Calculated properties

## a-InGaZnO₄ (low density, 5.24 g/cc), O atom (neighbours Zn at 1.92 Å (which has 3 O), Zn at 2.07 Å (5 O), In at 2.15 Å (5 O), In at 2.18 Å (4 O); 2.98 Å from the defect) at interstitial H (charge -1; as H on metal; nearest metals In at 1.7 Å, Ga at 3.1 Å, Ga at 3.5 Å, Zn at 3.7 Å and Ga at 3.7 Å)
r2SCAN meta-GGA results
remark: not checked against measurements; a learned potential made the glass; usually not the lowest form at this charge; without the cell's charged background, about 0.2 eV higher per unit of positive charge; with the core hole its sign may differ
initial-state ΔBE(O 1s) vs. the O mean in the defect-free film: 0.49 eV
initial-state chemical shift of the O 1s XPS binding energy from the same atom's defect-free value: -0.45 eV